DFT results

Calculations on tetragonal La<sub>3</sub>Zn<sub>2</sub>In (P4/mmm) with r²SCAN yield a 5s-projected electron count per In site in the occupied bands of 1.2, an In 5s-band center vs. E<sub>F</sub> (occupied states) of -5.24 eV, a 5p-projected electron count per In site in the occupied bands of 2.0 and an In 5p-band center vs. E<sub>F</sub> (occupied states) of -1.40 eV. With r²SCAN, we obtain for tetragonal LaYSi (I4/mmm) a 3p-projected electron count per Si site in the occupied bands of 3.1 and a Si 3p-band center vs. E<sub>F</sub> (occupied states) of -1.80 eV. With r²SCAN+rVV10, we obtain for Ag(C2H6N2S)(CN) (P-1) a 4d-projected electron count per Ag site in the occupied bands of 9.8, a silver 4d band centre (filled states only, valence band top at zero) of -3.05 eV, a 2p-projected electron count per C site in the occupied bands of 2.5, a carbon 2p band centre (filled states only, valence band top at zero) of -5.45 eV, a 2p-projected electron count per N site in the occupied bands of 3.7 and a nitrogen 2p band centre (filled states only, valence band top at zero) of -5.24 eV. Calculations on Mg4Pt3Au (R-3m) with r²SCAN yield a 5d-projected electron count per Pt site in the occupied bands of 9.4, a Pt 5d-band center vs. E<sub>F</sub> (occupied states) of -3.21 eV, a 5d-projected electron count per Au site in the occupied bands of 9.8 and an Au 5d-band center vs. E<sub>F</sub> (occupied states) of -5.24 eV. Calculations on orthorhombic NbIrZn (Cmcm) with r²SCAN yield a 4d-projected electron count per Nb site in the occupied bands of 4.3, a Nb 4d-band center vs. E<sub>F</sub> (occupied states) of -3.04 eV, a 5d-projected electron count per Ir site in the occupied bands of 8.0, an Ir 5d-band center vs. E<sub>F</sub> (occupied states) of -3.62 eV, a 3d-projected electron count per Zn site in the occupied bands of 9.9 and a Zn 3d-band center vs. E<sub>F</sub> (occupied states) of -7.68 eV. Calculations on monoclinic HfZr<sub>2</sub>S<sub>6</sub> (C2/m) with r²SCAN+rVV10 yield a 5d-projected electron count per Hf site in the occupied bands of 2.6, a 4d-projected electron count per Zr site in the occupied bands of 2.6, a 3p-projected electron count per S site in the occupied bands of 4.6 and a sulfur 3p band centre (filled states only, valence band top at zero) of -2.43 eV. Calculations on monoclinic ZnScMo<sub>3</sub>O<sub>8</sub> (Cc) with r²SCAN+U yield a 3d-projected electron count per Zn site in the occupied bands of 9.9, a zinc 3d band centre (filled states only, valence band top at zero) of -5.75 eV, a 3d-projected electron count per Sc site in the occupied bands of 1.1, a scandium 3d band centre (filled states only, valence band top at zero) of -4.43 eV, a 4d-projected electron count per Mo site in the occupied bands of 3.9 and a molybdenum 4d band centre (filled states only, valence band top at zero) of -3.48 eV. Calculations on rhombohedral NaTlCa<sub>2</sub>I<sub>6</sub> (R3) with r²SCAN+rVV10 yield a 6s-projected electron count per Tl site in the occupied bands of 2.0, a thallium 6s band centre (filled states only, valence band top at zero) of -3.73 eV, a 6p-projected electron count per Tl site in the occupied bands of 1.0, a 5p-projected electron count per I site in the occupied bands of 5.6 and an iodine 5p band centre (filled states only, valence band top at zero) of -1.48 eV. Calculations on monoclinic Ba<sub>3</sub>Au<sub>3</sub>Al (C2/m) with r²SCAN yield a 5p-projected electron count per Ba site in the occupied bands of 6.0, a Ba 5p-band center vs. E<sub>F</sub> (occupied states) of -14.25 eV, a 5d-projected electron count per Au site in the occupied bands of 9.8, an Au 5d-band center vs. E<sub>F</sub> (occupied states) of -4.73 eV, a 3p-projected electron count per Al site in the occupied bands of 2.7 and an Al 3p-band center vs. E<sub>F</sub> (occupied states) of -2.58 eV. Calculations on Fr2InGaCl6 (Fm-3m) with r²SCAN+rVV10 yield a 5s-projected electron count per In site in the occupied bands of 0.9, an indium 5s band centre (filled states only, valence band top at zero) of -7.43 eV, a 5p-projected electron count per In site in the occupied bands of 1.4, a 4s-projected electron count per Ga site in the occupied bands of 1.9, a gallium 4s band centre (filled states only, valence band top at zero) of -2.85 eV and a 4p-projected electron count per Ga site in the occupied bands of 1.0. With r²SCAN, we obtain for orthorhombic Hf<sub>3</sub>NiIr<sub>2</sub>ZnAl<sub>2</sub> (Amm2) a 5d-projected electron count per Hf site in the occupied bands of 3.1, a Hf 5d-band center vs. E<sub>F</sub> (occupied states) of -2.83 eV, a 3d-projected electron count per Ni site in the occupied bands of 8.9, a Ni 3d-band center vs. E<sub>F</sub> (occupied states) of -2.09 eV, a 5d-projected electron count per Ir site in the occupied bands of 8.0 and an Ir 5d-band center vs. E<sub>F</sub> (occupied states) of -3.34 eV. Calculations on monoclinic Cs<sub>2</sub>TeS<sub>4</sub> (C2/m) with r²SCAN+rVV10 yield a 3p-projected electron count per S site in the occupied bands of 4.5 and a sulfur 3p band centre (filled states only, valence band top at zero) of -2.95 eV. Calculations on trigonal FeMgNpO6 (P-31c) with r²SCAN+U yield a 2p-projected electron count per O site in the occupied bands of 4.7 and an oxygen 2p band centre (filled states only, valence band top at zero) of -2.41 eV. With r²SCAN+rVV10, we obtain for triclinic C<sub>26</sub>H<sub>30</sub>Cl<sub>2</sub>F<sub>2</sub>N<sub>4</sub>O<sub>2</sub>Pd (P-1) a 2p-projected electron count per F site in the occupied bands of 5.2 and a fluorine 2p band centre (filled states only, valence band top at zero) of -6.16 eV. With r²SCAN, we obtain for monoclinic Y<sub>4</sub>N<sub>2</sub>Te<sub>2</sub>Se (C2/m) a 4d-projected electron count per Y site in the occupied bands of 1.6, an yttrium 4d band centre (filled states only, valence band top at zero) of -2.52 eV, a 2p-projected electron count per N site in the occupied bands of 4.1, a nitrogen 2p band centre (filled states only, valence band top at zero) of -2.04 eV, a 5s-projected electron count per Te site in the occupied bands of 1.7 and a tellurium 5s band centre (filled states only, valence band top at zero) of -10.49 eV. Calculations on rhombohedral Ba<sub>2</sub>BiNbO<sub>6</sub> (R-3) with r²SCAN yield a 4d-projected electron count per Nb site in the occupied bands of 2.6, a niobium 4d band centre (filled states only, valence band top at zero) of -4.42 eV, a 2p-projected electron count per O site in the occupied bands of 5.1 and an oxygen 2p band centre (filled states only, valence band top at zero) of -2.95 eV. With r²SCAN, we obtain for tetragonal Y<sub>2</sub>RuPtC (P4/mmm) a 2p-projected electron count per C site in the occupied bands of 3.2 and a C 2p-band center vs. E<sub>F</sub> (occupied states) of -3.54 eV. Calculations on trigonal ordered LaZnIn<sub>0.5</sub>Ga<sub>0.5</sub> (P3m1) with r²SCAN yield a 4p-projected electron count per Ga site in the occupied bands of 2.6 and a Ga 4p-band center vs. E<sub>F</sub> (occupied states) of -1.78 eV. With r²SCAN+U, we obtain for monoclinic Tl<sub>5</sub>U<sub>2</sub>Br<sub>12</sub> (C2/m) a 4p-projected electron count per Br site in the occupied bands of 5.3 and a Br 4p-band center vs. E<sub>F</sub> (occupied states) of -2.60 eV. Calculations on orthorhombic La<sub>2</sub>Ni<sub>3</sub>As (Fmmm) with r²SCAN yield a 5d-projected electron count per La site in the occupied bands of 2.2, a La 5d-band center vs. E<sub>F</sub> (occupied states) of -2.43 eV, a 4f-projected electron count per La site in the occupied bands of 0.2, a La 4f-band center vs. E<sub>F</sub> (occupied states) of -1.64 eV, a 3d-projected electron count per Ni site in the occupied bands of 8.9 and a Ni 3d-band center vs. E<sub>F</sub> (occupied states) of -1.75 eV. Calculations on anti-Th3P4-type Pr<sub>4</sub>Bi<sub>3</sub> with r²SCAN+rVV10 yield a 5d-projected electron count per Pr site in the occupied bands of 2.2, a Pr 5d-band center vs. E<sub>F</sub> (occupied states) of -2.05 eV, a 6s-projected electron count per Bi site in the occupied bands of 1.6, a Bi 6s-band center vs. E<sub>F</sub> (occupied states) of -11.08 eV, a 6p-projected electron count per Bi site in the occupied bands of 3.7 and a Bi 6p-band center vs. E<sub>F</sub> (occupied states) of -2.63 eV. With r²SCAN+rVV10, we obtain for tetragonal Rb<sub>2</sub>TiBr<sub>5</sub>Cl (I4mm) a 4p-projected electron count per Rb site in the occupied bands of 6.0, a rubidium 4p band centre (filled states only, valence band top at zero) of -9.38 eV, a 3d-projected electron count per Ti site in the occupied bands of 2.5, a 4p-projected electron count per Br site in the occupied bands of 5.5, a bromine 4p band centre (filled states only, valence band top at zero) of -1.60 eV and a 3p-projected electron count per Cl site in the occupied bands of 5.5. With r²SCAN, we obtain for monoclinic Sc<sub>4</sub>IrSb (P2<sub>1</sub>/m) a 5p-projected electron count per Sb site in the occupied bands of 4.0 and a Sb 5p-band center vs. E<sub>F</sub> (occupied states) of -3.52 eV. Calculations on rhombohedral Ba3KS6U (R-3c) with r²SCAN+rVV10 yield a 3p-projected electron count per K site in the occupied bands of 6.0, a potassium 3p band centre (filled states only, valence band top at zero) of -13.07 eV, a 5p-projected electron count per Ba site in the occupied bands of 6.0, a barium 5p band centre (filled states only, valence band top at zero) of -12.34 eV, a 6d-projected electron count per U site in the occupied bands of 2.8 and a 5f-projected electron count per U site in the occupied bands of 2.8.